Calculated properties

Crystal, Symmetry, Method, Result
Sr4Sn4O11, Pm, r2SCAN with spin–orbit coupling, spin splitting of the valence band 0.00 meV; spin splitting ΔCB 0.00 meV
C12H11BrN2O, P-1, r2SCAN with spin–orbit coupling, spin splitting of the valence band 0.00 meV; valence-band linear Rashba/Dresselhaus spin-splitting coefficient 0.00 eV Å; spin splitting ΔCB 0.00 meV; coefficient α of the linear-in-k spin splitting in the conduction band 0.00 eV Å
RbCdZrF7, Cmcm, r2SCAN with spin–orbit coupling, spin splitting of the valence band 0.00 meV; valence-band linear Rashba/Dresselhaus spin-splitting coefficient 0.00 eV Å; spin splitting ΔCB 0.00 meV; coefficient α of the linear-in-k spin splitting in the conduction band 0.00 eV Å
AlCaRbS3, "Cmcm, No. 63", r2SCAN with spin–orbit coupling, spin splitting of the valence band 0.00 meV; valence-band linear Rashba/Dresselhaus spin-splitting coefficient 0.00 eV Å; spin splitting ΔCB 0.00 meV; coefficient α of the linear-in-k spin splitting in the conduction band 0.00 eV Å
Rb5H4At, C2/m, r2SCAN with spin–orbit coupling, spin splitting of the valence band 0.00 meV; valence-band linear Rashba/Dresselhaus spin-splitting coefficient 0.00 eV Å; spin splitting ΔCB 0.00 meV; coefficient α of the linear-in-k spin splitting in the conduction band 0.00 eV Å
AlSc3Na4O8, "R-3m, No. 166", r2SCAN with spin–orbit coupling, spin splitting of the valence band 0.00 meV; valence-band linear Rashba/Dresselhaus spin-splitting coefficient 0.00 eV Å; spin splitting ΔCB 0.00 meV; coefficient α of the linear-in-k spin splitting in the conduction band 0.00 eV Å
CuKCl2, "R-3m, No. 166", r2SCAN with spin–orbit coupling, spin splitting of the valence band 0.00 meV; valence-band linear Rashba/Dresselhaus spin-splitting coefficient 0.00 eV Å; spin splitting ΔCB 0.00 meV; coefficient α of the linear-in-k spin splitting in the conduction band 0.00 eV Å
HgTl2Br4, "C2/m, No. 12", r2SCAN with spin–orbit coupling, spin splitting of the valence band 0.00 meV; valence-band linear Rashba/Dresselhaus spin-splitting coefficient 0.00 eV Å; spin splitting ΔCB 0.00 meV; coefficient α of the linear-in-k spin splitting in the conduction band 0.00 eV Å
CH6F6N3P, "R-3m, No. 166", r2SCAN with spin–orbit coupling, spin splitting of the valence band 0.00 meV; valence-band linear Rashba/Dresselhaus spin-splitting coefficient 0.00 eV Å; spin splitting ΔCB 0.00 meV; coefficient α of the linear-in-k spin splitting in the conduction band 0.00 eV Å
SiBPN4, "R3, No. 146", r2SCAN with spin–orbit coupling, spin splitting of the valence band 6 meV; spin splitting ΔCB 6 meV
C16H14ClNO4, "P-1, No. 2", r2SCAN with spin–orbit coupling, spin splitting of the valence band 0.00 meV; valence-band linear Rashba/Dresselhaus spin-splitting coefficient 0.00 eV Å; spin splitting ΔCB 0.00 meV; coefficient α of the linear-in-k spin splitting in the conduction band 0.00 eV Å
ZnBi2F8, "C2/m, No. 12", r2SCAN with spin–orbit coupling, spin splitting of the valence band 0.00 meV; valence-band linear Rashba/Dresselhaus spin-splitting coefficient 0.00 eV Å; spin splitting ΔCB 0.00 meV; coefficient α of the linear-in-k spin splitting in the conduction band 0.00 eV Å
Na6GeI8, "Fm-3m, No. 225", r2SCAN with spin–orbit coupling, spin splitting of the valence band 0.00 meV; valence-band linear Rashba/Dresselhaus spin-splitting coefficient 0.00 eV Å; spin splitting ΔCB 0.00 meV; coefficient α of the linear-in-k spin splitting in the conduction band 0.00 eV Å
SrPbO2H2Br2, "Cm, No. 8", r2SCAN with spin–orbit coupling, spin splitting of the valence band 70 meV; valence-band linear Rashba/Dresselhaus spin-splitting coefficient 0.27 eV Å; spin splitting ΔCB 160 meV
K2NbO3F, I4mm, r2SCAN with spin–orbit coupling, spin splitting of the valence band 0.00 meV; spin splitting ΔCB 0.00 meV
vacancy-ordered double perovskite Cs2HfBr6, Fm-3m, r2SCAN with spin–orbit coupling, spin splitting of the valence band 0.00 meV; valence-band linear Rashba/Dresselhaus spin-splitting coefficient 0.00 eV Å; spin splitting ΔCB 0.00 meV; coefficient α of the linear-in-k spin splitting in the conduction band 0.00 eV Å
SnTiO4, "I-4m2, No. 119", r2SCAN with spin–orbit coupling, spin splitting of the valence band 3 meV; spin splitting ΔCB 0.00 meV
Cu2Lu2O2SeS, "P4mm, No. 99", r2SCAN with spin–orbit coupling, spin splitting of the valence band 0.00 meV; spin splitting ΔCB 0.00 meV
C8H6Br4, "P-1, No. 2", r2SCAN with spin–orbit coupling, spin splitting of the valence band 0.00 meV; valence-band linear Rashba/Dresselhaus spin-splitting coefficient 0.00 eV Å; spin splitting ΔCB 0.00 meV; coefficient α of the linear-in-k spin splitting in the conduction band 0.00 eV Å
Sr2K4SiP4, "Cc, No. 9", r2SCAN with spin–orbit coupling, spin splitting of the valence band 0.00 meV; spin splitting ΔCB 0.00 meV
BaTlSCl, "R3m, No. 160", r2SCAN with spin–orbit coupling, spin splitting of the valence band 0.00 meV; valence-band linear Rashba/Dresselhaus spin-splitting coefficient 0.08 eV Å; spin splitting ΔCB 0.00 meV; coefficient α of the linear-in-k spin splitting in the conduction band 0.09 eV Å
Ba6Sc2Ti4O17, P63/mmc, r2SCAN with spin–orbit coupling, spin splitting of the valence band 0.00 meV; valence-band linear Rashba/Dresselhaus spin-splitting coefficient 0.00 eV Å; spin splitting ΔCB 0.00 meV; coefficient α of the linear-in-k spin splitting in the conduction band 0.00 eV Å
Y7O6F9, "C2, No. 5", r2SCAN with spin–orbit coupling, spin splitting of the valence band 0.00 meV; spin splitting ΔCB 0.00 meV
K8H3Br4Cl, R-3m, r2SCAN with spin–orbit coupling, spin splitting of the valence band 0.00 meV; valence-band linear Rashba/Dresselhaus spin-splitting coefficient 0.00 eV Å; spin splitting ΔCB 0.00 meV; coefficient α of the linear-in-k spin splitting in the conduction band 0.00 eV Å
AlCa3N3, "P6_3/m, No. 176", r2SCAN with spin–orbit coupling, spin splitting of the valence band 0.00 meV; valence-band linear Rashba/Dresselhaus spin-splitting coefficient 0.00 eV Å; spin splitting ΔCB 0.00 meV; coefficient α of the linear-in-k spin splitting in the conduction band 0.00 eV Å
RbNaY2F8, Pmmm, r2SCAN with spin–orbit coupling, spin splitting of the valence band 0.00 meV; valence-band linear Rashba/Dresselhaus spin-splitting coefficient 0.00 eV Å; spin splitting ΔCB 0.00 meV; coefficient α of the linear-in-k spin splitting in the conduction band 0.00 eV Å
C7H5NO4, "P-1, No. 2", r2SCAN with spin–orbit coupling, spin splitting of the valence band 0.00 meV; valence-band linear Rashba/Dresselhaus spin-splitting coefficient 0.00 eV Å; spin splitting ΔCB 0.00 meV; coefficient α of the linear-in-k spin splitting in the conduction band 0.00 eV Å
CuAsO4, "I-4, No. 82", r2SCAN with spin–orbit coupling, spin splitting of the valence band 0.00 meV; spin splitting ΔCB 9 meV
SrLiBr3, "C2/c, No. 15", r2SCAN with spin–orbit coupling, spin splitting of the valence band 0.00 meV; valence-band linear Rashba/Dresselhaus spin-splitting coefficient 0.00 eV Å; spin splitting ΔCB 0.00 meV; coefficient α of the linear-in-k spin splitting in the conduction band 0.00 eV Å
type-I clathrate Ge19P4Br4, -, r2SCAN with spin–orbit coupling, spin splitting of the valence band 53 meV; spin splitting ΔCB 0.00 meV
Na2MgSiSe4, I-4, r2SCAN with spin–orbit coupling, spin splitting of the valence band 62 meV; valence-band linear Rashba/Dresselhaus spin-splitting coefficient 0.07 eV Å; spin splitting ΔCB 0.00 meV
Rb2TeCl4F2, "C2/m, No. 12", r2SCAN with spin–orbit coupling, spin splitting of the valence band 0.00 meV; valence-band linear Rashba/Dresselhaus spin-splitting coefficient 0.00 eV Å; spin splitting ΔCB 0.00 meV; coefficient α of the linear-in-k spin splitting in the conduction band 0.00 eV Å